Simulation summary

cubic perovskite YAlO3 [Pm-3m] by LDA (remark: doubtful: it includes the strain energy of another functional's geometry) → formation enthalpy -3.60 eV per atom; vs measured: YAlO3 (perovskite, Pnma): formation enthalpy -1813.4 kJ/mol (298 K)
8H-ZnS [P63mc], at 6 GPa by PBEsol → (V − V0)/V0 -6.341 %